Calculated properties

Within DFT (r2SCAN), ReOs2 [Pnma] is found to have a density of 22.07 g cm⁻³, a cohesion energy of 8.01 eV per atom and a total DOS at the Fermi energy of 0.623 per eV per atom.
Within DFT-PBE, full-Heusler GaZrNi₂ is found to have an elastic shear modulus of 24.9 GPa and a Young's modulus (Y) of 71 GPa.
cubic Pb₂Eu₆NF [Fm3̄m, #225] was studied in DFT (r2SCAN), where its ΔH_f equals -1.4 eV per atom.
rhombohedral Tl₄CsI₅ [R3̄m, #166] was studied in DFT-PBE, where its calculated energy gap equals 2.2 eV.